Computed values

With r2SCAN, we obtain for the (10$\bar{1}$7) face of rhombohedral Cr$_{3}$InMn$_{2}$Se$_{8}$ in No. 166 (remark: may be polar) a surface formation energy of 0.70 J m-2.
With PBEsol, we obtain for the (11$\bar{2}$0) face of hexagonal Zn$_{4}$NaSb$_{3}$ in No. 194 a surface formation energy of 0.38 J m-2.
Calculations on the (131) surface of Zr3HgO in Cmcm with r2SCAN+rVV10 yield a surface formation energy of 1.92 J m-2.
Calculations on the (100) face of tetragonal Y$_{3}$LiTe$_{4}$ in No. 139 with PBEsol yield a surface formation energy of 0.43 J m-2.
Calculations on the (100) surface of BeGa2Te4 in I-4 with r2SCAN yield a surface formation energy of 0.42 J m-2.
With r2SCAN+rVV10, we obtain for the (10$\bar{1}$) face of monoclinic WCl$_{4}$ in No. 12 a surface formation energy of 0.16 J m-2.
With r2SCAN+rVV10, we obtain for the (110) face of tetragonal Zn$_{3}$MgSe$_{4}$ in No. 121 a surface formation energy of 0.57 J m-2.
With r2SCAN, we obtain for the (116) face of tetragonal AlCo$_{4}$Mn$_{3}$ in No. 139 a surface formation energy of 2.42 J m-2.
With r2SCAN+rVV10, we obtain for the (110) face of γ-MoBi$_{2}$O$_{6}$ a surface formation energy of 0.83 J m-2.
Calculations on the (001) face of alpha-In$_{2}$CdSe$_{4}$ with r2SCAN+rVV10 yield a surface formation energy of 0.54 J m-2.
With r2SCAN, we obtain for the (123) face of orthorhombic IrMo$_{5}$V$_{6}$ in No. 71 a surface formation energy of 3.03 J m-2.
Calculations on the (10$\bar{1}$0) face of hexagonal NbCrBa$_{2}$O$_{6}$ in No. 194 with r2SCAN+U yield a surface formation energy of 1.28 J m-2.
With r2SCAN, we obtain for the (11-21) surface of Ta2MnFe3 in P63/mmc a surface formation energy of 2.91 J m-2.
With r2SCAN, we obtain for the (100) face of monoclinic ScLaNaSbO$_{6}$ in No. 4 a surface formation energy of 1.42 J m-2.
Calculations on the (100) surface of Tl2CeSe3 in P21/m with r2SCAN+rVV10 yield a surface formation energy of 0.27 J m-2.
Calculations on the (111) surface of TaW in Cmmm with r2SCAN+rVV10 yield a surface formation energy of 3.36 J m-2.
Calculations on the (001) face of ordered chalcopyrite SnZnP$_{2}$ with r2SCAN yield a surface formation energy of 0.86 J m-2.
With r2SCAN, we obtain for the (011) face of orthorhombic BiLa$_{3}$O$_{7}$ in No. 63 a surface formation energy of 0.80 J m-2.
With r2SCAN, we obtain for the (001) surface of Sr2CaSn5 in Cmcm a surface formation energy of 0.56 J m-2.
With r2SCAN+rVV10, we obtain for the (10$\bar{1}$0) face of α-AlLi$_{3}$H$_{6}$ a surface formation energy of 0.59 J m-2.
Calculations on the (10$\bar{1}$) face of monoclinic Zn$_{2}$Li$_{3}$SbO$_{6}$ in No. 12 with r2SCAN yield a surface formation energy of 0.92 J m-2.
Calculations on the (10$\bar{1}$3) face of 1T-MoS$_{2}$ with r2SCAN+rVV10 (remark: perhaps lowered by a distortion) yield a surface formation energy of 0.29 J m-2.
With r2SCAN, we obtain for the (110) face of orthorhombic Al$_{3}$Sc$_{2}$ in No. 43 a surface formation energy of 1.46 J m-2.
Calculations on the (321) face of tetragonal Fe$_{3}$B in No. 82 with r2SCAN yield a surface formation energy of 2.60 J m-2.
Calculations on the (001) face of orthorhombic RuSc$_{3}$C$_{4}$ in No. 71 with r2SCAN yield a surface formation energy of 1.90 J m-2.
With r2SCAN, we obtain for the (601) surface of Sc8RuAg2 in C2/m a surface formation energy of 1.24 J m-2.
Calculations on the (112) surface of scheelite-type CaMoO4 in I41/a with r2SCAN+rVV10 yield a surface formation energy of 0.80 J m-2.
Calculations on the (101) face of tetragonal AlCd$_{2}$AgSe$_{4}$ in No. 121 with r2SCAN (remark: may be polar) yield a surface formation energy of 0.55 J m-2.
With r2SCAN+rVV10, we obtain for the (11-20) surface of Sn4GeTe4Se in R3m a surface formation energy of 0.41 J m-2.
Calculations on the (101) face of tetragonal ZnCuAgGeTe$_{4}$ in No. 82 with r2SCAN yield a surface formation energy of 0.35 J m-2.
With r2SCAN, we obtain for the (001) surface of Cd2Sn2Sb3P in C2 a surface formation energy of 0.51 J m-2.
Calculations on the (101) surface of Ba8AuBi5 in I-4 with r2SCAN+rVV10 (remark: may be polar) yield a surface formation energy of 0.66 J m-2.